PET-MAD-S 1.6 (machine-learned potential) run on ZrTa5Ru8Ga2 (P2/m, #10) finished: formation energy per atom = -0.55 eV atom⁻¹
SevenNet-l3i5 (machine-learned potential) run on ZrTi2Co3Cu6 (Fmmm, #69) finished: formation energy per atom = -0.15 eV atom⁻¹
PET-OMat-S (machine-learned potential) run on YAgTiS4 (Imma, #74) finished: formation energy per atom = -1.30 eV atom⁻¹
PET-OMat-S (machine-learned potential) run on Hf4Cu4Ge2Si2Bi3Sb (Fmm2, #42) finished: formation energy per atom = -0.13 eV atom⁻¹
MACE-MPA-0 (machine-learned potential) run on UHg2 (P6/mmm, #191) finished: formation energy per atom = 0.13 eV atom⁻¹; vs measured: formation enthalpy = -3.9 kcal/mol
r2SCAN run on TaWGe (P-62m, #189) finished: formation energy per atom = -0.16 eV atom⁻¹
PBEsol run on ScPt2Ge (Cmcm, #63) finished: formation energy per atom = -1.01 eV atom⁻¹
PBEsol run on Y4N2STe2 (C2/m, #12) finished: formation energy per atom = -1.77 eV atom⁻¹
PBEsol+D3(BJ) run on Rb2GeClBr3 (Immm, #71) finished: formation energy per atom = -1.56 eV atom⁻¹
MACE-MPA-0 (machine-learned potential) run on InBSb2 (P3m1, #156) finished: formation energy per atom = 0.37 eV atom⁻¹
TM run on BaAuGa2 (R-3m, #166) (remark: doubtful: it includes the strain energy of another functional's geometry) finished: formation energy per atom = -0.46 eV atom⁻¹
r2SCAN run on MnFe6PtNi8 (I4mm) finished: formation energy per atom = -0.13 eV atom⁻¹
OFR2 run on Fe3Pt2Ni7 (P-4m2, #115) (remark: doubtful: it includes the strain energy of another functional's geometry) finished: formation energy per atom = -0.13 eV atom⁻¹
PBEsol run on Sc3Zr2Co2 (C2/m, #12) finished: formation energy per atom = -0.24 eV atom⁻¹
r2SCAN+rVV10 run on Ba2NiCu (R3m, #160) finished: formation energy per atom = 0.03 eV atom⁻¹
r2SCAN+D3(BJ) run on CaAg2SiSe4 (I222, #23) finished: formation energy per atom = -0.80 eV atom⁻¹